DFT results

## GaAs (gallium(III) arsenide), nearest-neighbor N_As–Vac_As pair, defect charge of +1
r²SCAN results
remark: such values missed their lab check; one k-point can split like atoms by about 0.3 eV
initial-state As 3d BE shift vs. pristine bulk (one atom, 3.2 Å from defect center): 0.30 eV
initial-state As 3d BE shift vs. pristine bulk (one atom, 3.4 Å from defect center): 0.43 eV
initial-state As 3d BE shift vs. pristine bulk (one atom, 4.4 Å from defect center): 0.15 eV
initial-state As 3d core-level binding-energy shift relative to the perfect crystal (single atom 5.1 Å from the defect center, lower value of the 2 inequivalent sites at that distance): 0.17 eV
initial-state As 3d core-level binding energy shift relative to the pristine crystal for an atom 5.1 Å from the defect center (higher value of 2 inequivalent site types at that distance): 0.23 eV
ΔEB(As 3d) relative to the perfect crystal (initial state, mean of 3 atoms 5.2 Å from the defect centre): 0.19 eV